According to PBEsol, SnGe2N4 (space group No. 160) has an arithmetic mean of the Voigt and Reuss shear moduli of 125.3 GPa, an aggregate Young's modulus Y (VRH) of 312.4 GPa, a C11 of 399.9 GPa, a C12 of 125.1 GPa and a C13 of 91.85 GPa.

According to PET-OMAD-S+D3(BJ) (machine-learned potential), ordered GaTe0.5Se0.5 (space group No. 187) has a C44 of 12.96 GPa and a ν_VRH of 0.265.